Computed values

At the r2SCAN+rVV10 level, the band of the Si-N stretch of N bonded to two C and Si (mixed with the skeletal bend at Si bonded to two C, N and O; skeletal bend at N bonded to two C and Si; one mode per cell) at the reacting site after the step O-H* + SiMe3(NC4H8) → O-SiMe2(NC4H8)* + CH4 on SiO<sub>2</sub> (amorphous, surface OH: 4.1 nm⁻²) (cell area 1.5 nm²) (remark: such values missed their lab check in r2SCAN+rVV10; one small patch, and a learned potential made the glass; the product may have lower forms; less sure, as it couples to atoms that were held) shows a harmonic wavenumber of 477 cm⁻¹ and a harmonic frequency of the deuterated isotopologue (D replacing H) of 426 cm⁻¹.